Calculated properties

compound; case; functional; remark; result
aqueous cleavage of the Si-H bond of Si(SiH3)(PH2)(OH)-H (a cluster model of silicon with phosphorus) by OH⁻; 3 added explicit waters, c(etchant) = 1 mol/L, along the associative path; ωB97M-V/SMD//B3LYP-D4; this method missed its lab check; "Gibbs energy of the reactant complex relative to the separated reactants (25 °C) -16.4 kJ/mol; Gibbs energy of the first transition state relative to the separated reactants (Si-O forms and H transfer, 25 °C) 35.8 kJ/mol; Gibbs energy of the first intermediate relative to the separated reactants (adduct, 25 °C) -0.5 kJ/mol; Gibbs energy of the second transition state relative to the separated reactants (Si-H breaks, 25 °C) 37.1 kJ/mol; Gibbs energy of the second intermediate relative to the separated reactants (with the bond broken and a new group on the center, 25 °C) 20.3 kJ/mol; Gibbs energy of the third transition state relative to the separated reactants (H transfer, 25 °C) 20.3 kJ/mol"
Ge–O bond breaking by HCl(aq) in the oxide of SiGe modeled as a Ge(OH)3-OSi(OH)3 cluster; 3 extra explicit H2O, [preassociated etchant] = 1 M, associative mechanism; ωB97M-V/C-PCM//B3LYP-D4; this method missed its lab check; "Gibbs energy of the reactant complex relative to the separated reactants (25 °C) 12.8 kJ/mol; Gibbs energy of the first transition state relative to the separated reactants (Ge-Cl forms, 25 °C) 12.3 kJ/mol; Gibbs energy of the first intermediate relative to the separated reactants (adduct, 25 °C) 9.4 kJ/mol; Gibbs energy of the second transition state relative to the separated reactants (H transfer, 25 °C) 14.2 kJ/mol; Gibbs energy of the second intermediate relative to the separated reactants (adduct, 25 °C) 7.7 kJ/mol; Gibbs energy of the third transition state relative to the separated reactants (Ge-O breaks, 25 °C) 16.8 kJ/mol"
acid hydrolysis of the Si–N bond in the silicon nitride cluster model Si(NH2)2(OH)-NHSiH3 by H3O⁺ in aqueous solution; 3 added explicit waters, c(etchant) = 1 mol/L, along the associative path; LC-ωPBE-D3(BJ)/SMD//B3LYP-D4; this method missed its lab check; "Gibbs energy of the reactant complex relative to the separated reactants (25 °C) -17.8 kJ/mol; Gibbs energy of the first transition state relative to the separated reactants (Si-O forms, 25 °C) 3.0 kJ/mol; Gibbs energy of the first intermediate relative to the separated reactants (adduct, 25 °C) -20.2 kJ/mol; Gibbs energy of the second transition state relative to the separated reactants (3 H transfers, 25 °C) -4.1 kJ/mol; Gibbs energy of the second intermediate relative to the separated reactants (adduct, 25 °C) -67.6 kJ/mol; Gibbs energy of the third transition state relative to the separated reactants (Si-O forms, 25 °C) -18.6 kJ/mol"
aqueous cleavage of the Si-H bond of Si(SiH3)(CH3)(OH)-H (a cluster model of silicon with carbon) by water; associative mechanism, in pure water, 3 extra water molecules treated explicitly; DLPNO-CCSD(T)/CBS//B3LYP-D4 plus ωB97M-V/SMD solvation; this method missed its lab check; "Gibbs energy of the reactant complex relative to the separated reactants (25 °C) 15.7 kJ/mol; Gibbs energy of the intermediate relative to the separated reactants (adduct, 25 °C) 122.9 kJ/mol; Gibbs energy of the second transition state relative to the separated reactants (Si-H breaks and 2 H transfers, 25 °C) 133.8 kJ/mol; Gibbs energy of the product complex relative to the separated reactants (25 °C) -70.5 kJ/mol"
the aqueous oxidation of the Si-C bond of Si(OH)3-CH3 (a cluster model of a low-k organosilicate) by peracetic acid; 3 further explicit waters, etchant at 1 mol/L, multistep oxidation; ωB97M-V/C-PCM//B3LYP-D4; this method missed its lab check; "Gibbs energy of the reactant complex relative to the separated reactants (25 °C) 22.1 kJ/mol; Gibbs energy of the first transition state relative to the separated reactants (Si-O forms, 25 °C) 111.0 kJ/mol; Gibbs energy of the intermediate relative to the separated reactants (adduct, 25 °C) 96.8 kJ/mol; Gibbs energy of the product complex relative to the separated reactants (25 °C) -320.1 kJ/mol"
SiH3-GeH3 + HO2⁻ reaction in aqueous solution (Si–Ge bond oxidation, SiGe cluster model); stepwise oxidation mechanism, 3 additional explicit waters, etchant concentration 1 mol/L; ωB97M-V/SMD//B3LYP-D4; this method missed its lab check; "Gibbs energy of the reactant complex relative to the separated reactants (25 °C) 17.5 kJ/mol; Gibbs energy of the first transition state relative to the separated reactants (Si-O forms, 25 °C) 33.8 kJ/mol; Gibbs energy of the intermediate relative to the separated reactants (adduct, 25 °C) 14.5 kJ/mol; Gibbs energy of the second transition state relative to the separated reactants (Ge-O forms, Si-Ge breaks and O-O breaks, 25 °C) 48.5 kJ/mol; Gibbs energy of the product complex relative to the separated reactants (25 °C) -422.8 kJ/mol"
GeH3-H oxidation at the Ge-H bond (oxidant: AcOOH, solvent: water); single-step oxidation in 1 M etchant, 3 extra water molecules treated explicitly; LC-ωPBE-D3(BJ)/SMD//B3LYP-D4; this method missed its lab check; "Gibbs energy of the reactant complex relative to the separated reactants (25 °C) 20.3 kJ/mol; Gibbs energy of the transition state relative to the separated reactants (Ge-O forms, H-O forms, Ge-H breaks and O-O breaks, 25 °C) 156.6 kJ/mol; Gibbs energy of the product complex relative to the separated reactants (25 °C) -342.5 kJ/mol"
aqueous cleavage of the Si-Sb bond of SiH2(OH)-SbH2 (a cluster model of antimony-doped silicon) by F⁻; 3 added explicit waters, c(etchant) = 1 mol/L, along the associative path; r2SCAN-D4/SMD//B3LYP-D4; this method missed its lab check; "Gibbs energy of the reactant complex relative to the separated reactants (25 °C) 15.1 kJ/mol; Gibbs energy of the first transition state relative to the separated reactants (Si-F forms, 25 °C) 41.8 kJ/mol; Gibbs energy of the first intermediate relative to the separated reactants (adduct, 25 °C) 15.1 kJ/mol; Gibbs energy of the second transition state relative to the separated reactants (Si-Sb breaks, 25 °C) 27.8 kJ/mol; Gibbs energy of the second intermediate relative to the separated reactants (with the bond broken and a new group on the center, 25 °C) 4.6 kJ/mol; Gibbs energy of the third transition state relative to the separated reactants (H transfer, 25 °C) 10.1 kJ/mol"
cleavage of the Si–H bond in SiHF2-H by aqueous HF; 3 added explicit waters, c(etchant) = 1 mol/L, along the associative path; r2SCAN-D4/SMD//B3LYP-D4; this method missed its lab check; "Gibbs energy of the reactant complex relative to the separated reactants (25 °C) 20.7 kJ/mol; Gibbs energy of the first transition state relative to the separated reactants (Si-F forms and 2 H transfers, 25 °C) 21.6 kJ/mol; Gibbs energy of the intermediate relative to the separated reactants (adduct, 25 °C) 5.3 kJ/mol; Gibbs energy of the second transition state relative to the separated reactants (Si-H breaks and H transfer, 25 °C) 35.5 kJ/mol; Gibbs energy of the product complex relative to the separated reactants (25 °C) -88.2 kJ/mol"
breaking of the Si–H bond in Si(OH)2F-H by aqueous OH⁻; 3 added explicit waters, c(etchant) = 1 mol/L, along the associative path; DLPNO-CCSD(T)/CBS//B3LYP-D4 plus ωB97M-V/SMD solvation; this method missed its lab check; "Gibbs energy of the reactant complex relative to the separated reactants (25 °C) -20.2 kJ/mol; Gibbs energy of the first transition state relative to the separated reactants (Si-O forms, 25 °C) 28.7 kJ/mol; Gibbs energy of the first intermediate relative to the separated reactants (adduct, 25 °C) -18.3 kJ/mol; Gibbs energy of the second transition state relative to the separated reactants (Si-H breaks, 25 °C) 32.3 kJ/mol; Gibbs energy of the second intermediate relative to the separated reactants (with the bond broken and a new group on the center, 25 °C) 10.2 kJ/mol; Gibbs energy of the product complex relative to the separated reactants (25 °C) -109.0 kJ/mol"
Ga-O bond cleavage by H3PO4 in aqueous solution in Ga(OH)2(H2O)-OZn(OH)(H2O)2 (a cluster model for In, Ga, Zn or Sn oxides such as IGZO or ITO); with 3 extra explicit water molecules and 1 M etchant, route where the new group first attaches to the metal; PBE0-D3(BJ)/SMD//B3LYP-D4; "this method missed its lab check; includes the metal's uptake of water; the metal may hold too few waters; forms with a further bridge, which can be much lower, were left out"; "Gibbs energy of the reactant complex relative to the separated reactants (25 °C) -41.9 kJ/mol; Gibbs energy of the first transition state relative to the separated reactants (Ga-O forms, 25 °C) -17.4 kJ/mol; Gibbs energy of the intermediate relative to the separated reactants (with the bond whole and a new group other than water on the metal, 25 °C) -60.2 kJ/mol; Gibbs energy of the second transition state relative to the separated reactants (Ga-O breaks, 25 °C) -11.1 kJ/mol; Gibbs energy of the product complex relative to the separated reactants (25 °C) -59.7 kJ/mol"
Ga-O bond cleavage by H3PO4 in aqueous solution in Ga(OH)2(H2O)-OSn(OH)3 (a cluster model for In, Ga, Zn or Sn oxides such as IGZO or ITO); with 3 extra explicit water molecules and 1 M etchant, route where the new group first attaches to the metal; LC-ωPBE-D3(BJ)/SMD//B3LYP-D4; "this method missed its lab check; includes the metal's uptake of water; the metal may hold too few waters; forms with a further bridge, which can be much lower, were left out"; "Gibbs energy of the reactant complex relative to the separated reactants (25 °C) -71.7 kJ/mol; Gibbs energy of the first transition state relative to the separated reactants (Ga-O forms and H transfer, 25 °C) -64.7 kJ/mol; Gibbs energy of the intermediate relative to the separated reactants (with the bond whole and a new group other than water on the metal, 25 °C) -87.6 kJ/mol; Gibbs energy of the product complex relative to the separated reactants (25 °C) -69.3 kJ/mol"
aqueous-phase reaction in which H2O2 oxidizes the Ge-H bond of a GeH(SiH3)2-H cluster used to model SiGe; single-step oxidation in 1 M etchant, 3 extra water molecules treated explicitly; PBE0-D3(BJ)/SMD//B3LYP-D4; this method missed its lab check; "Gibbs energy of the reactant complex relative to the separated reactants (25 °C) 28.5 kJ/mol; Gibbs energy of the transition state relative to the separated reactants (Ge-O forms, H-O forms, Ge-H breaks, O-O breaks and 4 H transfers, 25 °C) 126.6 kJ/mol; Gibbs energy of the product complex relative to the separated reactants (25 °C) -330.0 kJ/mol"
the aqueous oxidation of the Si-H bond of Si(SiH3)F2-H (a cluster model of silicon) by peracetic acid; 3 further explicit waters, etchant at 1 mol/L, multistep oxidation; ωB97M-V/C-PCM//B3LYP-D4; this method missed its lab check; "Gibbs energy of the reactant complex relative to the separated reactants (25 °C) 26.9 kJ/mol; Gibbs energy of the first transition state relative to the separated reactants (Si-O forms and H transfer, 25 °C) 35.9 kJ/mol; Gibbs energy of the intermediate relative to the separated reactants (adduct, 25 °C) 44.1 kJ/mol; Gibbs energy of the second transition state relative to the separated reactants (H-O forms, Si-H breaks, O-O breaks and H transfer, 25 °C) 85.7 kJ/mol; Gibbs energy of the product complex relative to the separated reactants (25 °C) -436.8 kJ/mol"
aqueous Ge–Si oxidation reaction between H2O2 and the Ge(GeH3)(SiH3)(OH)–SiH3 molecular cluster model of SiGe; stepwise oxidation mechanism, 3 additional explicit waters, etchant concentration 1 mol/L; ωB97M-V/SMD//B3LYP-D4; this method missed its lab check; "Gibbs energy of the reactant complex relative to the separated reactants (25 °C) 20.0 kJ/mol; Gibbs energy of the first transition state relative to the separated reactants (Si-O forms and 2 H transfers, 25 °C) 85.0 kJ/mol; Gibbs energy of the first intermediate relative to the separated reactants (with the bond whole, 25 °C) 45.9 kJ/mol; Gibbs energy of the second intermediate relative to the separated reactants (with the bond broken and nothing in its place, 25 °C) 43.9 kJ/mol; Gibbs energy of the third transition state relative to the separated reactants (Ge-O forms and O-O breaks, 25 °C) 73.9 kJ/mol; Gibbs energy of the product complex relative to the separated reactants (25 °C) -427.3 kJ/mol"
aqueous cleavage of the Si-O bond of SiF-O at a corner of the cage Si4O6, whose other corners bear H (a cluster model of SiO2) by HF; 3 added explicit waters, c(etchant) = 1 mol/L, along the associative path; PBE0-D3(BJ)/SMD//B3LYP-D4; this method missed its lab check; "Gibbs energy of the reactant complex relative to the separated reactants (25 °C) 29.2 kJ/mol; Gibbs energy of the first transition state relative to the separated reactants (Si-F forms and H transfer, 25 °C) 39.6 kJ/mol; Gibbs energy of the intermediate relative to the separated reactants (adduct, 25 °C) 7.2 kJ/mol; Gibbs energy of the second transition state relative to the separated reactants (Si-O breaks and H transfer, 25 °C) 6.7 kJ/mol; Gibbs energy of the product complex relative to the separated reactants (25 °C) -56.4 kJ/mol"
the aqueous cleavage of the In-O bond of In(OH)F(H2O)-OIn(OH)2(H2O) (a cluster model of In2O3) by HF; 3 further explicit waters, etchant at 1 mol/L, a path on which the metal first binds the new group; ωB97M-V/SMD//B3LYP-D4; "this method missed its lab check; includes the metal's uptake of water; the metal may hold too few waters; forms with a further bridge, which can be much lower, were left out"; "Gibbs energy of the reactant complex relative to the separated reactants (25 °C) -61.9 kJ/mol; Gibbs energy of the first transition state relative to the separated reactants (In-F forms, 25 °C) -43.0 kJ/mol; Gibbs energy of the intermediate relative to the separated reactants (with the bond whole and a new group other than water on the metal, 25 °C) -95.3 kJ/mol; Gibbs energy of the second transition state relative to the separated reactants (In-O breaks, 25 °C) -50.1 kJ/mol; Gibbs energy of the product complex relative to the separated reactants (25 °C) -54.3 kJ/mol"
Si–N bond cleavage by H2O, aided by H2PO4⁻(aq), in the SiF3-NHSiH3 cluster model of silicon nitride; 3 added explicit waters, c(etchant) = 1 mol/L, along the associative path; ωB97M-V/SMD//B3LYP-D4; this method missed its lab check; "Gibbs energy of the reactant complex relative to the separated reactants (25 °C) 17.5 kJ/mol; Gibbs energy of the first transition state relative to the separated reactants (Si-O forms and 3 H transfers, 25 °C) 24.4 kJ/mol; Gibbs energy of the first intermediate relative to the separated reactants (adduct, 25 °C) -15.8 kJ/mol; Gibbs energy of the second transition state relative to the separated reactants (H transfer, 25 °C) 14.7 kJ/mol; Gibbs energy of the second intermediate relative to the separated reactants (adduct, 25 °C) -20.5 kJ/mol; Gibbs energy of the third transition state relative to the separated reactants (Si-O forms, 25 °C) 0.7 kJ/mol"
aqueous cleavage of the Al-O bond of Al(OH)2(H2O)-OSi(OH)3 (a cluster model of a silicate of Al) by HO2⁻ (keeping its O-O bond); with 3 extra explicit water molecules and 1 M etchant, route where the new group first attaches to the metal; LC-ωPBE-D3(BJ)/SMD//B3LYP-D4; "this method missed its lab check; includes the metal's uptake of water; the metal may hold too few waters; forms with a further bridge, which can be much lower, were left out"; "Gibbs energy of the reactant complex relative to the separated reactants (25 °C) -65.5 kJ/mol; Gibbs energy of the first transition state relative to the separated reactants (Al-O forms and 2 H transfers, 25 °C) -7.0 kJ/mol; Gibbs energy of the first intermediate relative to the separated reactants (with the bond whole and a new group other than water on the metal, 25 °C) -56.2 kJ/mol; Gibbs energy of the second transition state relative to the separated reactants (2 H transfers, 25 °C) 1.8 kJ/mol; Gibbs energy of the second intermediate relative to the separated reactants (with the bond whole and a new group other than water on the metal, 25 °C) -14.4 kJ/mol; Gibbs energy of the third transition state relative to the separated reactants (Al-O breaks, 25 °C) -8.9 kJ/mol"
breaking of the In-O bond by aqueous F⁻ in indium silicate modeled as the cluster In(OH)2(H2O)-OSi(OH)3; with 3 extra explicit water molecules and 1 M etchant, route where the new group first attaches to the metal; ωB97M-V/SMD//B3LYP-D4; "this method missed its lab check; includes the metal's uptake of water; the metal may hold too few waters; forms with a further bridge, which can be much lower, were left out"; "Gibbs energy of the reactant complex relative to the separated reactants (25 °C) -9.2 kJ/mol; Gibbs energy of the first transition state relative to the separated reactants (In-F forms, 25 °C) 6.5 kJ/mol; Gibbs energy of the first intermediate relative to the separated reactants (with the bond whole and a new group other than water on the metal, 25 °C) -32.2 kJ/mol; Gibbs energy of the second transition state relative to the separated reactants (2 H transfers, 25 °C) 6.4 kJ/mol; Gibbs energy of the second intermediate relative to the separated reactants (with the bond whole and a new group other than water on the metal, 25 °C) -12.0 kJ/mol; Gibbs energy of the third transition state relative to the separated reactants (In-O breaks, 25 °C) 2.1 kJ/mol"
F⁻ attack on Si(CH2SiH3)F2-CH2SiH3 (a cluster representing SiC or SiCO) with Si–C cleavage in water; 3 added explicit waters, c(etchant) = 1 mol/L, along the associative path; ωB97M-V/SMD//B3LYP-D4; this method missed its lab check; "Gibbs energy of the reactant complex relative to the separated reactants (25 °C) 33.1 kJ/mol; Gibbs energy of the first transition state relative to the separated reactants (Si-F forms, 25 °C) 35.2 kJ/mol; Gibbs energy of the intermediate relative to the separated reactants (adduct, 25 °C) 17.5 kJ/mol; Gibbs energy of the second transition state relative to the separated reactants (Si-O forms, Si-C breaks and H transfer, 25 °C) 158.7 kJ/mol; Gibbs energy of the product complex relative to the separated reactants (25 °C) -76.7 kJ/mol"
aqueous cleavage of the Si-O bond of Si(OSiH3)F2-OSiH3 (a cluster model of SiO2) by water (helped by acetic acid); 3 added explicit waters, c(etchant) = 1 mol/L, along the associative path; r2SCAN-D4/SMD//B3LYP-D4; this method missed its lab check; "Gibbs energy of the reactant complex relative to the separated reactants (25 °C) 27.1 kJ/mol; Gibbs energy of the first transition state relative to the separated reactants (Si-O forms, 25 °C) 43.2 kJ/mol; Gibbs energy of the first intermediate relative to the separated reactants (adduct, 25 °C) 20.9 kJ/mol; Gibbs energy of the second transition state relative to the separated reactants (2 H transfers, 25 °C) 32.3 kJ/mol; Gibbs energy of the second intermediate relative to the separated reactants (adduct, 25 °C) 21.7 kJ/mol; Gibbs energy of the third transition state relative to the separated reactants (H transfer, 25 °C) 32.1 kJ/mol"
HF2⁻-induced Si–C bond scission in SiF3–CH3 (low-k OSG cluster model) in aqueous solution; 3 added explicit waters, c(etchant) = 1 mol/L, along the associative path; PBE0-D3(BJ)/SMD//B3LYP-D4; this method missed its lab check; "Gibbs energy of the reactant complex relative to the separated reactants (25 °C) 28.5 kJ/mol; Gibbs energy of the first transition state relative to the separated reactants (Si-F forms, 25 °C) 38.8 kJ/mol; Gibbs energy of the first intermediate relative to the separated reactants (adduct, 25 °C) 14.0 kJ/mol; Gibbs energy of the second transition state relative to the separated reactants (Si-F forms and H transfer, 25 °C) 44.3 kJ/mol; Gibbs energy of the second intermediate relative to the separated reactants (adduct, 25 °C) 43.0 kJ/mol; Gibbs energy of the third transition state relative to the separated reactants (Si-C breaks and 2 H transfers, 25 °C) 116.6 kJ/mol"
Si(OH)2F-NHSiH3 + H2O reaction in aqueous solution (Si–N cleavage, silicon nitride cluster model); associative mechanism, in pure water, 3 extra water molecules treated explicitly; ωB97M-V/SMD//B3LYP-D4; this method missed its lab check; "Gibbs energy of the reactant complex relative to the separated reactants (25 °C) 11.5 kJ/mol; Gibbs energy of the first transition state relative to the separated reactants (Si-O forms, 25 °C) 32.4 kJ/mol; Gibbs energy of the first intermediate relative to the separated reactants (adduct, 25 °C) 27.0 kJ/mol; Gibbs energy of the second intermediate relative to the separated reactants (adduct, 25 °C) 48.7 kJ/mol; Gibbs energy of the third transition state relative to the separated reactants (H transfer, 25 °C) 59.4 kJ/mol; Gibbs energy of the third intermediate relative to the separated reactants (adduct, 25 °C) 0.4 kJ/mol"